First-principles data

MACE-MPA-0+D3(BJ) (machine-learned potential) gives a neutral native Ag interstitial in KAgRuF$_6$ (P312) (27-atom cell, from the pure elements) a formation energy E$_f$ of 0.96 eV.
GGA-PBEsol predicts that a neutral Rh vacancy in a sheet of GeRhTe3 (30-atom cell, from the pure elements) (remark: doubtful: a missing or small moment may come from starting with too little spin, or none) has a formation energy E$_f$ of 2.76 eV.
PET-MAD-S 1.6 (machine-learned potential) gives a neutral Cu interstitial defect in In$_4$Al$_4$As$_3$Sb$_5$ (Cm) (32-atom cell, from the pure elements) a formation energy E$_f$ of 1.07 eV.
r²SCAN predicts that a neutral H interstitial defect in LaPdAgSn$_2$ (P4/nmm) (30-atom cell, from the pure elements) has a formation energy E$_f$ of 0.37 eV.